{"formula": "D019 Mg₀.₇₅Cd₀.₂₅", "case": "neutral cadmium vacancy (VCd), 24 atoms/cell", "xc": "r²SCAN+D3(BJ)", "remark": "doubtful", "density of electronic states g(E) within roughly 0.4 eV on either side of the Fermi level [states/eV per atom]": 0.342}
{"formula": "beta-tin telluride", "case": "substitutional indium on the tin site (InSn), site fraction 1/16", "xc": "DFT (PBEsol)", "remark": "doubtful", "substitution energy E_sub [eV]": -0.10}
{"formula": "ZnNi₂O₄", "sg": "Fd3̄m, no. 227", "xc": "WC", "density of electronic states g(E) within roughly 0.4 eV on either side of the Fermi level [states/eV per atom]": 0.516, "degree of spin polarisation around EF [%]": 86.12, "largest on-site spin moment [μB]": 0.767}
{"formula": "pilsenite (Bi₄Te₃)", "case": "(112̄0)-oriented surface, 6.7 Å thick", "xc": "DFT (PBEsol)", "average nearest-neighbor distance [angstrom]": 3.017, "film thickness measured between the outermost atomic centers [angstrom]": 4.497, "minimum atomic pair distance r_min [angstrom]": 2.977}
{"formula": "ZrHfTi2O8", "sg": "Pm", "xc": "DFT-LDA", "crystallographic density Dx [g/cm^3]": 3.728, "average nearest-neighbor distance [angstrom]": 1.872, "lattice constant a [angstrom]": 6.194, "lattice parameter b [angstrom]": 3.857, "c-axis length [angstrom]": 9.203, "∠(a, c) of the conventional cell [deg]": 90.03}
{"formula": "Ga₂AlAs₃", "sg": "Pm, no. 6", "xc": "revPBE+D3(BJ)", "effective mass of electrons [m_0]": 0.06}
{"formula": "CoCuSn₂", "sg": "P3̄m1, no. 164", "case": "(101̄0)-oriented surface, 13.8 Å thick", "xc": "DFT (PBEsol)", "density of electronic states g(E) within roughly 0.2 eV on either side of the Fermi level [states/eV per atom]": 0.693}
{"formula": "RbAuO₂", "sg": "Cmcm, no. 63", "xc": "HSE06@PBE", "computed Eg (direct) [eV]": 3.803}
{"formula": "GeS (germanium monosulfide)", "case": "nanosheet", "xc": "DFT (PBE)", "ionisation energy [eV]": 4.97}
{"formula": "ordered In₀.₅Ga₀.₅Te", "sg": "P2/m, no. 10", "xc": "DFT (PBEsol)", "density of electronic states g(E) within roughly 0.4 eV on either side of the Fermi level [states/eV per atom]": 0.442}
{"formula": "TiCo", "sg": "Pm-3m", "xc": "DFT (PBE)", "density of electronic states g(E) within roughly 0.2 eV on either side of the Fermi level [states/eV per atom]": 1.012, "Fermi velocity averaged over the Fermi surface [10⁵ m/s]": 3.300, "largest on-site spin moment [μB]": 0.746}
{"formula": "HfS₂ (hafnium disulfide)", "case": "nanosheet", "xc": "HSE06 hybrid DFT", "EA [eV]": 4.84}
{"formula": "Al₄In₂Te₃Se₃", "case": "nanosheet", "xc": "r²SCAN+D4", "remark": "doubtful", "ionisation energy [eV]": 5.66}
{"formula": "Ti₂VPt", "sg": "Fm3̄m, no. 225", "case": "substitutional silver on the platinum site (Ag_Pt), site fraction 1/8", "xc": "DFT (PBE)", "remark": "doubtful: it includes the strain energy of another functional's geometry", "substitution energy E_sub [eV]": 2.89}
{"formula": "ordered Ta₀.₅Nb₀.₅C", "sg": "P6̄m2, no. 187", "case": "(112̄0)-oriented surface, 7.6 Å thick", "xc": "SevenNet-0 (machine-learned potential)", "surface energy per unit area [J m-2]": 2.35}
{"formula": "GaS (gallium(II) sulfide)", "sg": "P6̄m2, no. 187", "case": "nanosheet, 4-layer", "xc": "MACE-MPA-0+D3(BJ) (machine-learned potential)", "energy of cleavage [J m-2]": 0.33}